Computed values

Q: What does r2SCAN on r2SCAN+rVV10 geometries give for the adsorbed product of the step CCTBA → CO* + C11H10Co2O5* (CCTBA dissociates at its Co-C bond) on clean TiN(100) surface (adsorbate coverage of 0.86 per nm²) (remark: the product may have lower forms)?
A: The work function with the adsorbate is 4.05 eV.

Task: estimate the r2SCAN on r2SCAN+rVV10 geometries result for the adsorbed product of the step N2H4 → NHNH2* + H* (N2H4 dissociates at a bond to H) on p(2×1)-O/W(110) (0.5 ML, threefold hollow) (adsorbate coverage of 0.88 per nm²) (remark: the product may have lower forms).
Answer: work function with the adsorbate 4.29 eV

Q: What does r2SCAN on r2SCAN+rVV10 geometries give for reacted dicobalt hexacarbonyl tert-butylacetylene (split into C12H9Co2O6 (on Pt) and H (on Pt)) on bare Pt(111) (coverage 0.94 per nm²) (remark: other products may be lower)?
A: The work function with the adsorbate is 5.58 eV.

Task: estimate the r2SCAN on r2SCAN+rVV10 geometries result for intact adsorbed Si(nPr)Cl3 on adsorbate-free Cu(111) (adsorbate coverage of 1.14 per nm²) (remark: at best metastable, as a reacted form is lower).
Answer: work function with the adsorbate 4.38 eV

Q: What does r2SCAN on r2SCAN+rVV10 geometries give for the adsorbed product of the step RuO4 → RuO3* + O* on adsorbate-free Ir(111) (adsorbate coverage of 0.98 per nm²) (remark: the product may have lower forms)?
A: The work function with the adsorbate is 5.92 eV.

Task: estimate the r2SCAN on r2SCAN+rVV10 geometries result for intact adsorbed Co(CO)3(NO) on adsorbate-free Rh(111) (adsorbate coverage of 1.01 per nm²) (remark: at best metastable, as a reacted form is lower).
Answer: work function with the adsorbate 5.42 eV

Task: estimate the r2SCAN on r2SCAN+rVV10 geometries result for the adsorbed product of the step N-H* + Hf(NMe2)4 → N-Hf(NMe2)3* + HNMe2 on θ-TaN(0001), with a full layer of NH in the places of the next N (adsorbate coverage of 1.12 per nm²) (remark: an idealized termination; the program warned about the relaxation's electronic state; the product may have lower forms).
Answer: work function with the adsorbate 3.95 eV

Q: What does r2SCAN on r2SCAN+rVV10 geometries give for intact adsorbed SiH3(NEt2) on bare NiSi(010), in the setting Pnma, whose b is the shortest axis (coverage 0.89 per nm²) (remark: the thin slab distorts; the surface is metastable, as it has a lower form)?
A: The work function with the adsorbate is 3.60 eV.

Q: What does r2SCAN on r2SCAN+rVV10 geometries give for intact adsorbed Si(OEt)4 on clean (001)-oriented C54 TiSi₂ surface (adsorbate coverage of 0.64 per nm²) (remark: the thin slab distorts; the surface is metastable, as it has a lower form)?
A: The work function with the adsorbate is 3.45 eV.

Task: estimate the r2SCAN on r2SCAN+rVV10 geometries result for intact adsorbed HfCp(NMe2)3 on adsorbate-free Al(111) (adsorbate coverage of 0.91 per nm²).
Answer: work function with the adsorbate 2.53 eV

Task: estimate the r2SCAN on r2SCAN+rVV10 geometries result for intact adsorbed acetic acid on adsorbate-free Pd(111) (adsorbate coverage of 0.95 per nm²).
Answer: work function with the adsorbate 4.39 eV

Task: estimate the r2SCAN on r2SCAN+rVV10 geometries result for reacted WCl6 (split into Cl5W (on Co and Si) and Cl (on Si)) on CoSi₂(111) (bare, Si-Co-Si termination) (adsorbate coverage of 0.91 per nm²) (remark: other products may be lower).
Answer: work function with the adsorbate 5.72 eV

Task: estimate the r2SCAN on r2SCAN+rVV10 geometries result for reacted CO2 (split into CO (on Ta) and O (on Ta)) on adsorbate-free Ta(110) (adsorbate coverage of 0.81 per nm²) (remark: other products may be lower).
Answer: work function with the adsorbate 4.78 eV

Task: estimate the r2SCAN on r2SCAN+rVV10 geometries result for intact adsorbed WCl5 on Ru(0001), with a quarter layer of O in hcp hollows (2×2) (coverage 0.99 per nm²).
Answer: work function with the adsorbate 5.93 eV